DFT results

Q: What does r²SCAN give for a Zn atom (neighbours O at 1.87, 1.91 and 1.93 Å; nearest metal Ga at 3.16 Å; 2.49 Å from the defect) at interstitial H (charge 0; as H on metal; nearest metals Zn at 1.7 Å, In at 2.2 Å, Zn at 2.5 Å, Ga at 2.8 Å and In at 3.1 Å) in low-density amorphous structure of InGaZnO4 at 5.24 grams per cubic centimetre (remark: a learned potential made the glass; the structure isn't a minimum in HSE06; this form is never the stable one in HSE06)?
A: The net s spin on the atom (in its PAW sphere) is -0.002 electrons, the net p spin on the atom (in its PAW sphere) is -0.002 electrons and the net d spin on the atom (in its PAW sphere) is 0.003 electrons.

Task: estimate the LAK on r²SCAN geometries result for a Ga atom (neighbours O at 1.84, 1.85, 1.87 and 1.91 Å; nearest metal Ga at 3.20 Å; 4.09 Å from the defect) at an O vacancy (charge +1; the missing O was bonded to 4 Ga; nearest metals Ga at 1.7 Å, Ga at 2.1 Å, Ga at 2.2 Å, Ga at 2.3 Å and Ga at 3.3 Å) in amorphous Ga2O3 (remark: a learned potential made the glass; this form is never the stable one in HSE06).
Answer: net s spin on the atom (in its PAW sphere) 0.006 electrons, net p spin on the atom (in its PAW sphere) 0.005 electrons and net d spin on the atom (in its PAW sphere) 0.001 electrons

Q: What does LAK on r²SCAN geometries give for a Ga atom (neighbours O at 1.91, 1.92, 1.94, 1.99, 2.11 and 2.26 Å; nearest metal Ga at 3.08 Å; 4.85 Å from the defect) at an O vacancy (charge +1; the missing O was bonded to 1 In, 2 Ga and 1 Zn; nearest metals Ga at 1.7 Å, Zn at 2.0 Å, Ga at 2.3 Å, In at 2.4 Å and Ga at 3.5 Å) in amorphous InGaZnO_x (In/Ga/Zn molar ratio 1/4/1) (remark: a learned potential made the glass; this form is never the stable one in HSE06)?
A: The net s spin on the atom (in its PAW sphere) is 0.002 electrons, the net p spin on the atom (in its PAW sphere) is 0.001 electrons and the net d spin on the atom (in its PAW sphere) is 0.001 electrons.

Task: estimate the HSE06 on r²SCAN geometries result for an In atom (neighbours O at 2.08, 2.09, 2.10, 2.18 and 2.31 Å; nearest metal Ga at 3.04 Å; 2.56 Å from the defect) at an O vacancy (charge +1; the missing O was bonded to 1 In, 1 Ga and 1 Zn; nearest metals Zn at 1.7 Å, Ga at 1.9 Å, In at 2.6 Å, Ga at 3.0 Å and Ga at 3.0 Å) in amorphous InGaZnO_x (In/Ga/Zn molar ratio 1/3/2) (remark: a learned potential made the glass; this form is never the stable one in HSE06).
Answer: net s spin on the atom (in its PAW sphere) 0.002 electrons, net p spin on the atom (in its PAW sphere) 0.001 electrons and net d spin on the atom (in its PAW sphere) 0.000 electrons

Q: What does LAK on r²SCAN geometries give for a Ga atom (neighbours O at 1.83, 1.84 and 1.90 Å; nearest metal Zn at 2.72 Å; 1.83 Å from the defect) with the most spin in its sphere at an O vacancy (charge +1; the missing O was bonded to 1 Ga and 3 Zn; nearest metals Ga at 1.8 Å, Zn at 2.3 Å, Zn at 2.3 Å, Zn at 2.4 Å and Zn at 3.5 Å) in amorphous Ga-Zn oxide (Ga:Zn = 1:5) (remark: a learned potential made the glass; this form is never the stable one in HSE06)?
A: The net s spin on the atom (in its PAW sphere) is 0.090 electrons, the net p spin on the atom (in its PAW sphere) is 0.099 electrons and the net d spin on the atom (in its PAW sphere) is 0.006 electrons.

Q: What does LAK on r²SCAN geometries give for a Ga atom (neighbours O at 1.84, 1.86, 1.86 and 1.90 Å; nearest metal Ga at 3.04 Å; 5.3 Å from the defect) at an O vacancy holding one H (charge 0; as H on metal; the missing O was bonded to 3 Ga; nearest metals Ga at 1.8 Å, Ga at 1.8 Å, Ga at 2.4 Å, Ga at 3.4 Å and Ga at 3.5 Å) in amorphous In-Ga oxide (In:Ga = 1:5) (remark: a learned potential made the glass; this form is never the stable one in HSE06)?
A: The net s spin on the atom (in its PAW sphere) is 0.005 electrons, the net p spin on the atom (in its PAW sphere) is 0.005 electrons and the net d spin on the atom (in its PAW sphere) is 0.001 electrons.

Q: What does LAK on r²SCAN geometries give for an O atom (neighbours In at 2.07 Å (which has 3 O), Zn at 2.09 Å (4 O), In at 2.12 Å (5 O), In at 2.23 Å (6 O); 3.03 Å from the defect) at an O vacancy (charge +1; the missing O was bonded to 2 In and 1 Zn; nearest metals In at 1.5 Å, In at 2.5 Å, Zn at 2.7 Å, Ga at 3.2 Å and In at 3.5 Å) in amorphous In-Ga-Zn oxide (In:Ga:Zn = 3:1:1) (remark: a learned potential made the glass; this form is never the stable one in HSE06)?
A: The net s spin on the atom (in its PAW sphere) is 0.006 electrons and the net p spin on the atom (in its PAW sphere) is 0.075 electrons.

Q: What does r²SCAN give for a Ga atom (neighbours O at 1.86, 1.88, 2.01 and 2.14 Å; H at 1.59 Å; nearest metal Ga at 2.86 Å; 1.59 Å from the defect) at an O vacancy holding one H (charge 0; as H on metal; the missing O was bonded to 2 Ga and 1 Zn; nearest metals Ga at 1.9 Å, Ga at 1.9 Å, Zn at 2.0 Å, Ga at 3.6 Å and Ga at 3.6 Å) in amorphous Ga-Zn oxide (Ga:Zn = 1:1) (remark: a learned potential made the glass; it may ionize in a larger cell; this form is never the stable one in HSE06)?
A: The net s spin on the atom (in its PAW sphere) is 0.028 electrons, the net p spin on the atom (in its PAW sphere) is 0.024 electrons and the net d spin on the atom (in its PAW sphere) is 0.003 electrons.

Task: estimate the r²SCAN result for an In atom (neighbours O at 2.08, 2.13, 2.13, 2.15 and 2.33 Å; nearest metal Zn at 2.99 Å; 5.32 Å from the defect) at an O vacancy (charge +1; the missing O was bonded to 2 In, 1 Ga and 1 Zn; nearest metals In at 1.9 Å, Zn at 2.2 Å, Ga at 2.3 Å, In at 2.8 Å and Zn at 3.7 Å) in amorphous InGaZnO_x (In/Ga/Zn molar ratio 2/1/3) (remark: a learned potential made the glass; this form is never the stable one in HSE06).
Answer: net s spin on the atom (in its PAW sphere) 0.002 electrons, net p spin on the atom (in its PAW sphere) 0.001 electrons and net d spin on the atom (in its PAW sphere) 0.000 electrons

Task: estimate the HSE06 on r²SCAN geometries result for an In atom (neighbours O at 2.08, 2.17, 2.20 and 2.21 Å; nearest metal In at 3.11 Å; 1.81 Å from the defect) with the most spin in its sphere at an O vacancy (charge +1; the missing O was bonded to 2 In and 2 Ga; nearest metals In at 1.8 Å, Ga at 2.0 Å, In at 2.3 Å, Ga at 2.8 Å and Ga at 3.4 Å) in amorphous In-Ga-O with In:Ga = 2:1 (remark: a learned potential made the glass; it may ionize in a larger cell; this form is never the stable one in HSE06).
Answer: net s spin on the atom (in its PAW sphere) 0.110 electrons, net p spin on the atom (in its PAW sphere) 0.066 electrons and net d spin on the atom (in its PAW sphere) 0.005 electrons

Q: What does LAK on r²SCAN geometries give for an H atom (neighbours Zn at 1.65 Å (which has 3 O), Zn at 2.11 Å (4 O); nearest O at 2.37 and 2.55 Å) with the most spin in its sphere at interstitial H (charge 0; as H on metal; nearest metals Zn at 1.6 Å, Zn at 2.1 Å, Zn at 2.8 Å, Zn at 3.2 Å and In at 3.3 Å) in amorphous In-Ga-Zn oxide (In:Ga:Zn = 1:1:2) (remark: a learned potential made the glass; the structure isn't a minimum in HSE06; this form is never the stable one in HSE06)?
A: The net s spin on the atom (in its PAW sphere) is 0.184 electrons.

Task: estimate the HSE06 on r²SCAN geometries result for an H atom (neighbours Zn at 1.67 Å (which has 4 O); nearest O at 2.22 and 2.55 Å) with the most spin in its sphere at interstitial H (charge 0; as H on metal; nearest metals Zn at 1.7 Å, Zn at 2.3 Å, Ga at 2.9 Å, Ga at 3.2 Å and Ga at 3.3 Å) in amorphous In-Ga-Zn oxide (In:Ga:Zn = 3:2:1) (remark: a learned potential made the glass; the structure isn't a minimum in HSE06; this form is never the stable one in HSE06).
Answer: net s spin on the atom (in its PAW sphere) 0.241 electrons